Formula & System & Theory & Remark & Result \\
\hline
M-phase (P21/c) HfO$_{2}$ (001) film with 6 layers of metal ions and vacuum on both sides & with 2 × (O replaced by 2 F) on each face per 26 Å² cell & HSE06 on r2SCAN+rVV10 geometries & this method missed its lab check; the k-mesh can miss a band edge & ionisation energy (from the bulk band edge, mean of both faces) 10.34 eV \\
substrate-free Hf$_{0.5}$Zr$_{0.5}$O$_{2}$ film with a thickness of 2 cation layers, cut parallel to the (111) plane of the polar Pca21 crystal & polar axis c, Hf and Zr in alternate planes, with 4 H2O taken up on each face per 45 Å² cell & HSE06 on r2SCAN+rVV10 geometries & not checked against measurements; some molecules are loosely bound and turn easily; sensitive to the arrangement of H; the k-mesh can miss a band edge & ionisation energy (polarization's positive face) 6.45 eV; ionisation energy (polarization's negative face) 6.82 eV; electron affinity (polarization's positive face) 0.95 eV; electron affinity (polarization's negative face) 1.33 eV; calculated band gap (counting any surface states) 5.50 eV \\
a free-standing (001) film of 6 cation layers cut from polar orthorhombic (Pca21) ZrO2 & polar axis c, 1×2 cell, with 1 × (F⁻ added on the positive face and O replaced by F on the negative face) per 53 Å² cell & HSE06 on r2SCAN+rVV10 geometries & not checked against measurements; the k-mesh can miss a band edge & ionisation energy (polarization's positive face) 8.94 eV; ionisation energy (polarization's negative face) 8.41 eV; electron affinity (polarization's positive face) 3.81 eV; electron affinity (polarization's negative face) 3.28 eV; calculated band gap (counting any surface states) 5.13 eV \\